First-principles data

BaSrScFeO6 (space group F-43m), constrained to the BaSrLaFeO6 lattice
functional: WC
largest spin moment on one atom: 2.304 μB

Sr3NiN2O (space group P4/mmm), under biaxial strain of +0.75% in the (001) plane
functional: EV93
largest spin moment on one atom: 1.019 μB